Computed values

| Compound | Theory | Remark | Energy of formation per atom [eV per atom] |
|---|---|---|---|
| amorphous Si74Y21Ti5 oxide | DFT (r2SCAN) | a learned potential made the glass | -3.092 |
| amorphous Si0.82Ta0.18O1.763N0.218 | DFT (r2SCAN) | a learned potential made the glass | -2.659 |
| amorphous Al0.63Si0.37O1.225N0.306 | DFT (r2SCAN) | a learned potential made the glass | -2.606 |
| amorphous Al0.58Si0.42O1.16N0.366 | DFT (r2SCAN) | a learned potential made the glass | -2.500 |
| amorphous Si0.48Y0.44Ta0.08O1.108N0.475 | DFT (r2SCAN) | a learned potential made the glass | -2.717 |
| amorphous 37.9La2O3-49.7SiO2-12.4TiO2 (mol%) | DFT (r2SCAN) | a learned potential made the glass | -3.438 |
| amorphous Si0.79Y0.21O1.65N0.163 | DFT (r2SCAN) | a learned potential made the glass | -2.890 |
| amorphous Ge19Si9Ga6Se46.9Te19.1 | r²SCAN+D3 | a learned potential made the glass | -0.227 |
| amorphous Si13Ga12Sb7Se68 | r²SCAN+D3 | a learned potential made the glass | -0.351 |
| amorphous Si0.49Mg0.43Ti0.08O1.084N0.324 | DFT (r2SCAN) | a learned potential made the glass | -2.488 |
| amorphous Ge38Se38.4Te23.6 | r²SCAN+D3 | a learned potential made the glass | -0.095 |
| amorphous Mg55Si38Ti7 oxide | DFT (r2SCAN) | a learned potential made the glass | -2.946 |